Q: What does vdW-DF2 give for the (001) surface of orthorhombic CaZrO3 (space group Pnma) (11.1 Å film) (remark: doubtful: it includes the strain energy of another functional's geometry)?
A: The surface energy is 1.17 J/m².

Q: What does MS1 give for a (110) slab of CaSe4Y2 (space group Imma) (t_film = 11.6 Å) (remark: doubtful: it includes the strain energy of another functional's geometry)?
A: The surface energy is 0.37 J/m².

Task: estimate the optB88-vdW result for the (110) surface of Cs2AgIrCl6 (space group Fm-3m) (14.2 Å film) (remark: doubtful: it includes the strain energy of another functional's geometry).
Answer: surface energy 0.42 J/m²

Q: What does PET-MAD-S 1.6+D3(BJ) (machine-learned potential) give for a (10-10) slab of β-F6Na2Th (t_film = 20.7 Å)?
A: The surface energy is 0.50 J/m².

Q: What does vdW-DF-cx give for a (100) slab of BrF2KPb (space group Cmcm) (t_film = 5.9 Å) (remark: doubtful: it includes the strain energy of another functional's geometry)?
A: The surface energy is 0.51 J/m².

Task: estimate the PET-OMAD-S (machine-learned potential) result for a (110) slab of IrMgZn (space group I4mm) (t_film = 17.8 Å).
Answer: surface energy 1.54 J/m²

Task: estimate the r2SCAN result for the (100) surface of Ba2Au (space group I4/mcm) (3.9 Å film).
Answer: surface energy 0.42 J/m²

Q: What does PET-OMat-S (machine-learned potential) give for a (001) slab of orthorhombic AgCl2Cs (t_film = 11.1 Å)?
A: The surface energy is 0.10 J/m².